Simulation summary

When AlVO4 (space group F-43m) is calculated with HSE06+BSE, the binding energy of the lowest direct exciton is 2.844 eV and the energy of the lowest bright exciton is 2.806 eV.
When ferroelectric lithium niobate (+1% biaxial strain in the (0001) plane, other dimensions held) is calculated with HSE06+BSE, the binding energy of the lowest direct exciton is 0.714 eV, the energy of the lowest bright exciton is 4.530 eV and the refractive index at 589 nm with excitons is 2.355. As measured, unstrained LiNbO3 (R3c) has a refractive index of 2.25 (approximate).
We ran HSE06+BSE on cubic K2HfTeO6 (space group Fm-3m) (+1.2% uniaxial strain along [001]) and found that its binding energy of the lowest direct exciton is 0.640 eV and its refractive index at 589 nm with excitons is 2.033.
When rhombohedral CsRbSrTe2O8 (space group R3m) is calculated with HSE06+BSE, the binding energy of the lowest direct exciton is 1.739 eV, the energy of the lowest bright exciton is 3.621 eV and the refractive index at 589 nm with excitons is 1.829.
We ran HSE06+BSE on monoclinic KLaTi2O6 (space group C2/m) (remark: doubtful) and found that its binding energy of the lowest direct exciton is 1.255 eV, its energy of the lowest bright exciton is 3.913 eV and its refractive index at 589 nm with excitons is 1.980.
We ran HSE06+BSE on YNbO4 (space group P2/c) (at 7.5 GPa) and found that its binding energy of the lowest direct exciton is 1.051 eV and its refractive index at 589 nm with excitons is 2.253.
We ran HSE06+BSE on tetragonal lanthanum vanadate (remark: doubtful) and found that its binding energy of the lowest direct exciton is 1.072 eV, its energy of the lowest bright exciton is 3.912 eV and its refractive index at 589 nm with excitons is 2.118.
When cubic Cs2RbAsF6 (space group Fm-3m) is calculated with HSE06+BSE, the binding energy of the lowest direct exciton is 1.370 eV, the energy of the lowest bright exciton is 4.476 eV and the refractive index at 589 nm with excitons is 1.650.
When orthorhombic GaHBr (space group Immm) is calculated with HSE06+BSE, the binding energy of the lowest direct exciton is 0.471 eV and the energy of the lowest bright exciton is 2.417 eV.
We ran HSE06+BSE on trigonal K3H2Cl (space group P-3m1) and found that its binding energy of the lowest direct exciton is 1.258 eV, its energy of the lowest bright exciton is 3.693 eV and its refractive index at 589 nm with excitons is 1.880.
We ran G0W0+BSE on hexagonal NaBrF2 (space group P6_3/mmc) and found that its binding energy of the lowest direct exciton is 2.677 eV and its refractive index at 589 nm with excitons is 1.535.
We ran HSE06+BSE on Li2InO2F (space group P-3m1) and found that its binding energy of the lowest direct exciton is 0.624 eV and its refractive index at 589 nm with excitons is 1.913.
We ran HSE06+BSE on monoclinic strontium peroxide (SrO2) (space group C2/c) (at 5 GPa) and found that its binding energy of the lowest direct exciton is 1.805 eV and its refractive index at 589 nm with excitons is 1.889.
We ran HSE06+BSE on cubic InB3N4 (space group P-43m) (at 6 GPa) and found that its binding energy of the lowest direct exciton is 0.278 eV and its refractive index at 589 nm with excitons is 2.371.
When monoclinic Y4Si3GeO14 (space group Pm) is calculated with HSE06+BSE, the binding energy of the lowest direct exciton is 1.140 eV, the energy of the lowest bright exciton is 5.602 eV and the refractive index at 589 nm with excitons is 1.804.
When elpasolite CLYC (space group Fm-3m) is calculated with HSE06+BSE, the binding energy of the lowest direct exciton is 1.543 eV, the energy of the lowest bright exciton is 5.307 eV and the refractive index at 589 nm with excitons is 1.835. In experiments on Cs2LiYCl6 (Fm-3m), the refractive index is 1.81 (at 305 nm).